First-principles data

Calculations on an O vacancy in amorphous In-Ga-Zn oxide (In:Ga:Zn = 1:3:2) (mean over sites) with r2SCAN (remark: a learned potential made the glass; not checked against measurements; the RPA puts such levels lower in energy) yield a transition level below conduction band (+2/0) of 0.01 eV and a transition level below conduction band (+2/0, after any downhill hop at each charge) of -0.11 eV.
Calculations on the (Zr_Al + Hf_Al) complex in alpha-alumina (lowest formation energy configuration for each q) with HSE06 (remark: the supercell may bias an open shell's anisotropy; not checked against measurements) yield a slope of the formation energy with tensile biaxial strain in the (001) plane (charge +1, Fermi level at the valence band top) of -567 meV/% and a slope of the formation energy with tensile strain under uniaxial stress along [100] (charge +1, Fermi level at the valence band top) of -199 meV/%.
With rev-vdW-DF2, we obtain for the band of the Si-H stretch of SiH bonded to Ge and two Si (2 modes per cell) at the reacting site after the step Si2H6(g) → Si2H5* + H* (at two bonded surface atoms (bare Si and bare Ge)) on otherwise H-covered Si(110) (1.3 nm² cell) (remark: the product may have lower forms) a mean length of the stretching bonds of 1.508 Å.
With r2SCAN+rVV10, we obtain for one H2O molecule in a-GeSe2 (deepest energy well in a single cell, centered 2.76 Å from the closest atom of the undisturbed matrix, with a closest contact of 2.35 Å between H and Se) (remark: not checked against measurements; a learned potential made the glass) a solution energy (from the free gas, negative if bound) of -0.66 eV and a zero-point correction to the solution energy of 0.07 eV.
With PBEsol, we obtain for the band of the O-H stretch of weakly hydrogen-bonded OH bonded to Mo and Si (2 modes per cell) at the reacting site after the step O-H* + MoO2Cl2 → O-MoO2Cl* + HCl on 4H-SiC(0001), with one OH on each top Si atom (1.0 nm² cell) (remark: an idealized termination; the product may have lower forms) a mean length of the stretching bonds of 0.993 Å.
Calculations on complex formation in aqueous solution according to [Ag(C2H8N2)(H2O)2]⁺ + C2H8N2 ⇄ [Ag(C2H8N2)2]⁺ + 2 H2O (ligand, in any protonation state: ethylenediamine) with ωB97M-V/SMD//B3LYP-D4 with 12 explicit outer waters plus a DLPNO-CCSD(T) correction found without them (remark: the same calculation in ωB97M-V/SMD missed its lab check; the method's mean absolute error on like measurements is 2.3 log units; a structure keeps a stray imaginary mode) yield a log10 of the binding constant at 25 °C of 6.6.
Calculations on a surface Zn atom (bonded to 3 O; 1.5 Å below the adsorbate-free surface's top heavy atom) beside intact adsorbed MoF6 on hydroxylated wurtzite ZnO(0001), with 5.6 bridging OH per nm² (coverage 0.92 per nm²) with r2SCAN ΔSCF on r2SCAN+rVV10 geometries (remark: its lab check passed, but had no case like this; the slab has an unscreened polarization field; partly dissociated, with a bond stretched by over 18%; a bond of the surface opens) yield a final-state (screening) part of the Zn 2p3/2 shift (relative to the substrate's own line) of 0.08 eV.
Calculations on C on O's site next to Y on Zr's site in monoclinic ZrO2 (space group P21/c) (charge -1, on the O site with 4 Zr at 2.15 to 2.27 Å, atom: C with 1 O at 1.57 Å, 3 Zr at 2.09 to 2.32 Å and 1 Y at 2.44 Å, part of the defect) with r2SCAN ΔSCF (remark: such values missed their lab check; less sure, as charge may have moved towards the hole) yield a core-level C 1s binding-energy shift (relative to interstitial C at charge +4) of -9.61 eV and a final-state (screening) part of the C 1s shift (relative to interstitial C at charge +4) of -1.30 eV.
With PBEsol on HSE06 geometries, we obtain for the (N_O + F_O) complex in HZO (HfZrO4) (space group Pc) (polar orthorhombic phase, Hf and Zr in alternate (001) planes, charge +1, spin 1/2, on the O site with 1 Hf and 2 Zr at a mean 2.11 Å and the O site with 2 Hf and 1 Zr at a mean 2.11 Å, about C1 symmetry, nucleus: N with 2 Hf at 2.11 to 2.17 Å and 1 Zr at 2.22 Å, part of the defect and with the most spin) (remark: this charge is never the stable one) an isotropic ¹⁴N hyperfine coupling a of 15.5 MHz, an axial ¹⁴N hyperfine coupling b (A∥ = a + 2b) of 33.4 MHz, a quadrupole coupling eQVzz/h of ¹⁴N of 5.46 MHz and a net spin on the atom (in its Voronoi cell) of 0.760 electrons.
With G0W0@ωB97X-D3(BJ)//ωB97X-D3(BJ), we obtain for gaseous CoHCl2 (name: dichlorohydridocobalt) (remark: not checked against measurements) a binding energy of occupied level 1 (counted from the highest, with levels of like energy grouped) of 10.8 eV, a binding energy of occupied level 2 (counted from the highest, with levels of like energy grouped) of 11.3 eV, a binding energy of occupied level 3 (counted from the highest, with levels of like energy grouped) of 11.5 eV, a binding energy of occupied level 4 (counted from the highest, with levels of like energy grouped) of 11.9 eV, a binding energy of occupied level 5 (counted from the highest, with levels of like energy grouped) of 12.0 eV and a binding energy of occupied level 6 (counted from the highest, with levels of like energy grouped) of 12.2 eV.
Calculations on monoclinic (P21/c) Hf0.5Zr0.5O2 with Be on 3.12% of the cation sites and compensating vacancies on 1.56% of the O sites (clamped to the polar phase's (111) plane at +2% biaxial strain, in its own lowest orientation, one quasi-random Zr16Hf15BeO63 cell) with r2SCAN (remark: not checked against measurements) yield an energy relative to the polar Pca21 film of -26.4 meV per formula unit.
Calculations on the water-phase oxidation of Si-H in the SiGe model cluster Si(GeH3)3-H by peroxyacetic acid with HF (3 extra waters included explicitly, relative to the preassociated etchant at 1 M, single-step oxidation path) with ωB97M-V/C-PCM//B3LYP-D4 (remark: this method missed its lab check) yield a Gibbs energy barrier at 25 °C (largest rise from the reactants or any minimum reached first) of 147.0 kJ/mol and a log10 of the Eyring rate per bond in s⁻¹ (25 °C, 1 mol/L of preassociated etchant) of -13.0.
Calculations on HCO adsorbed on Cl-precovered Ru(0001) with 5.9 Cl atoms per nm² (A = 1.02 nm²) with RPBE//rev-vdW-DF2 (remark: the same calculation in rev-vdW-DF2 missed its lab check on clean surfaces) yield a formation energy (against CH4(g), H2O(g) and H2(g)) of 2.15 eV.
Calculations on one impact of a neutral 5 eV H atom on rearranged amorphous Si3N4 with F and NH (normal incidence, aim point 0.1 Å from the highest-lying Si, line–atom distances 0.69 Å (F, 0.6 Å above top) and 0.10 Å (Si, 0.8 Å below top), 0 K slab, depth = distance below the highest host atom, negative when above) with r2SCAN molecular dynamics (remark: the total energy wasn't well conserved; one trajectory, not a mean; a learned potential made the glass) yield a gain in potential energy (at 14.6 fs) of 0.72 eV, a gain in potential energy (at 16.9 fs) of 0.63 eV, a gain in potential energy (at 24.1 fs) of 3.85 eV, a gain in potential energy (at 26.4 fs) of 2.09 eV, a gain in potential energy (at 36.7 fs) of 0.73 eV and a gain in potential energy (at 44.1 fs) of 0.83 eV.
With DD-RSH-CAM, we obtain for the Pd_Hf defect in CdI2-type hafnium disulfide a distance from the Pd atom to its nearest neighbour, S (charge 0) of 2.42 Å, a displacement of the Pd atom from the lattice site (charge 0) of 0.00 Å, a distance from the Pd atom to its nearest neighbour, S (charge -1) of 2.41 Å, a displacement of the Pd atom from the lattice site (charge -1) of 0.00 Å, a distance from the Pd atom to its nearest neighbour, S (charge -2) of 2.40 Å and a displacement of the Pd atom from the lattice site (charge -2) of 0.03 Å.
With r2SCAN+rVV10, we obtain for the reaction Si-O + HBr → Si-Br + H-O of one molecule with one Si-O bond in non-crystalline SiO2 of normal mass density from a bond-switching simulation (one representative site, d(Si–O) = 1.61 Å, ∠Si–O–Si = 146°, attacked Si bound to 4 O, leaving O to 2 Si) (remark: not checked against measurements; the glass is a bond-switching model) an energy of the molecule beside the bond before it reacts (relative to the free gas and the empty glass) of 1.09 eV.
With optB86b-vdW on r2SCAN geometries, we obtain for gold diffusion via vacancies in dimolybdenum carbide (Mo2C) (space group Pbcn) (Mo-site substitution plus Mo vacancy, a < c < b cell convention) (remark: not checked against measurements) a solute-vacancy binding energy (positive if they attract) of 0.56 eV.
With DD-RSH-CAM, we obtain for the Ge_Te defect in CdMg3Te4 (space group P-43m) (ordered alloy) (remark: spin-orbit coupling matters here, and is left out; a charge may not be stable) a transition level above valence band (+2/+1) of 1.10 eV, a transition level below conduction band (+2/+1) of 2.25 eV, a transition level above valence band (+1/0) of 1.12 eV and a transition level below conduction band (+1/0) of 2.23 eV.
Calculations on the exchange reaction TiH2Cl2(g) + AlH3(g) → TiH3Cl(g) + AlH2Cl(g) with ωB97X-D3(BJ) yield a Ti-H distance (new bond in the first product) of 1.68 Å, a Ti-H Mayer bond order (new bond in the first product) of 0.97, a Hirshfeld charge on the Ti in the first product of 0.52 e, a Al-Cl distance (new bond in the second product) of 2.10 Å, a Al-Cl Mayer bond order (new bond in the second product) of 1.18 and a Hirshfeld charge on the Al in the second product of 0.52 e.
Calculations on the intermediate in the aqueous cleavage of the Si-H bond of Si(GeH3)3-H (a cluster model of SiGe) by water (helped by NH3) (3 further explicit waters, etchant at 1 mol/L, associative path; at this point: adduct) with B3LYP-D4/C-PCM yield a Si-H distance (bond to the leaving group) of 1.492 Å, a Si-O distance (new bond) of 1.848 Å and an angle between the new bond and the bond to the leaving group of 92 degrees.
With optB88-vdW//rev-vdW-DF2, we obtain for SiCl2(ads) on Rh(100) (remark: the same calculation in rev-vdW-DF2 missed its lab check on binding energies; some starts fell apart, so it may be short-lived) a harmonic free energy of adsorption at 10 Pa (200 °C) of -2.21 eV, a harmonic free energy of adsorption at 10 Pa (300 °C) of -1.95 eV and a harmonic free energy of adsorption at 10 Pa (400 °C) of -1.70 eV.
Calculations on N on O's site in hexagonal La2O3 (space group P-3m1) (net spin 1 μB at charge 0 and 0 μB at charge -1) with HISS (remark: this method missed its lab check) yield a transition level above valence band (0/-1) of 3.02 eV and a transition level below conduction band (0/-1) of 2.87 eV.
With DLPNO-CCSD(T)/CBS//B3LYP-D4 plus ωB97M-V/SMD solvation, we obtain for cleavage of the Si–C bond in Si(OH)2F-CH3, a molecular model of low-k organosilicate glass, by the NH2O⁻ ion in water (plus 3 explicit H2O, etchant conc. 1 M, proceeding associatively on a path other than the lowest found) (remark: this method missed its lab check) a Gibbs energy barrier at 25 °C (largest rise from the reactants or any minimum reached first) of 159.6 kJ/mol.
Calculations on the (H_i + S_Ge) complex in germanium-I (lowest formation energy configuration for each q) with HSE06 yield a relaxation volume (charge +1, Fermi level at the valence band top) of 10.5 Å³, a relaxation volume (charge +1, Fermi level at the conduction band bottom) of 18.7 Å³, a slope of the formation energy with tensile biaxial strain in the (001) plane (charge +1, Fermi level at the valence band top) of -62 meV/%, a slope of the formation energy with tensile strain under uniaxial stress along [110] (charge +1, Fermi level at the valence band top, minimum over orientations) of -74 meV/% and a slope of the formation energy with tensile strain under uniaxial stress along [110] (charge +1, Fermi level at the valence band top, maximum over orientations) of 13 meV/%.